Simulation summary

* GaAg₂Li (No. 225): PBEsol calculated energy band gap 0.00 eV